Calculated properties

MoCp(CO)2(NO) adsorbed on Mo(110) by rev-vdW-DF2 (remark: some starts fell apart, so it may be short-lived) -> shortest Mo_ads–Mo_surf distance 2.80 Å, smallest bond length between C of the adsorbate and Mo of the surface 2.20 Å, smallest bond length between O of the adsorbate and Mo of the surface 2.09 Å, smallest bond length between N of the adsorbate and Mo of the surface 2.09 Å, r_max(Mo–C), adsorbate-internal bonds 2.35 Å, d(C–C) in the adsorbate 1.43 Å